According to rev-vdW-DF2, Si2H6(ads) on Ru(10-15) with an initial acetylacetonate coverage of 1.8 per nm² (1.69 nm² cell, acac: acetylacetonate) (remark: this method missed its lab check on clean surfaces; an adsorbed state may be short-lived; only a state on top of the layer, and a chemisorbed one may have been missed; it may split as it lands) has an adsorption energy (negative values indicate binding) of -0.34 eV.
According to RPBE//rev-vdW-DF2, CH3CHO on Pt(111) (remark: the same calculation in rev-vdW-DF2 missed its lab check) has an adsorption energy (negative values indicate binding) of 0.46 eV and a formation energy (gas-phase references: CH4, H2O, H2) of 3.17 eV.
At the RPBE//rev-vdW-DF2 level, Ni(tmeda)Cl2 adsorbed on Al-terminated NiAl(100) (tmeda: tetramethylethylenediamine) (remark: the same calculation in rev-vdW-DF2 missed its lab check; may be bound too weakly, as this method favours another spin; some starts fell apart, so it may be short-lived) shows an adsorption energy (negative values indicate binding) of -3.30 eV and an E_f [Ni(s)/CH4(g)/NH3(g)/HCl(g)/H2(g) references] of 3.54 eV.
At the r²SCAN+rVV10//rev-vdW-DF2 level, CH3OH(ad) on a Rh(211) slab preloaded with 1.7 C5H4Et groups per nm² (slab cell with a surface area of 1.78 nm²) (remark: the same calculation in rev-vdW-DF2 missed its lab check on clean surfaces; the slab's lower magnetic state isn't used) shows an adsorption energy (negative values indicate binding) of -0.91 eV.
At the r²SCAN+rVV10 level, SiMe3(NHSiMe3) adsorbed on fluorinated rutile TiO2(110), with 5.2 terminal F and 5.2 bridging F per nm² (non-dissociative adsorption, θ = 0.87 nm⁻²) (remark: not checked against measurements; the gap nearly closes, so it's sensitive to the cell and method; depends on the slab's thickness; the surface is metastable, as it has a lower form; at best metastable, as a reacted form is lower in r2SCAN+rVV10) shows an E_ads (negative for stable adsorption) of -0.75 eV.
According to optB88-vdW//rev-vdW-DF2, H2 adsorbed on Si-terminated NiSi2(111) precovered with 13.0 Ni per nm² (slab cell with a surface area of 1.15 nm²) (remark: the same calculation in rev-vdW-DF2 missed its lab check on clean surfaces) has an adsorption energy (negative values indicate binding) of -0.43 eV.
According to r²SCAN+rVV10, SiF4 adsorbed on the clean m-HfO2(001) surface (non-dissociative adsorption, θ = 0.95 nm⁻²) (remark: not checked against measurements; the surface is metastable, as it has a lower form; at best metastable, as a reacted form is lower in r2SCAN+rVV10; a bond of the surface opens) has an E_ads (negative for stable adsorption) of -2.62 eV.
At the r²SCAN+rVV10//rev-vdW-DF2 level, the NO adsorbate on the Ir(111) slab with a pre-existing adlayer of 1.9 Cp rings/nm² (slab cell with a surface area of 1.61 nm²) (remark: the same calculation in rev-vdW-DF2 missed its lab check on clean surfaces; the layer has a lower arrangement that the search missed) shows an adsorption energy (negative values indicate binding) of -2.32 eV.